{"formula": "Cu₂HgSiSe₃S", "sg": "Cm, #8", "xc": "PET-MAD-S 1.6 (machine-learned potential)", "bulk modulus B [GPa]": 64}
{"formula": "La₂RuAgC", "sg": "P4/mmm, #123", "xc": "PBEsol", "bulk modulus B [GPa]": 99}
{"formula": "Sr₂PdPtCd₆", "sg": "Amm2, #38", "xc": "PBEsol", "bulk modulus B [GPa]": 56}
{"formula": "AgAu₂In", "sg": "P4/mmm, #123", "xc": "PET-OMAD-S (machine-learned potential)", "remark": "doubtful: it relaxed to a cell whose proportions differ from the given one's by over 8%", "bulk modulus B [GPa]": 114}
{"formula": "Zr₂PdNi₃Al₂", "sg": "P3m1, #156", "xc": "MACE-MPA-0 (machine-learned potential)", "bulk modulus B [GPa]": 147}
{"formula": "ZrNbV₂N₄", "sg": "Pmm2, #25", "xc": "PET-OMat-S (machine-learned potential)", "bulk modulus B [GPa]": 285}
{"formula": "half-Heusler TiPdGe", "xc": "PBEsol", "bulk modulus B [GPa]": 151}
{"formula": "Ba₂Nb₂O₇", "sg": "C2/m, #12", "xc": "PBEsol", "bulk modulus B [GPa]": 53}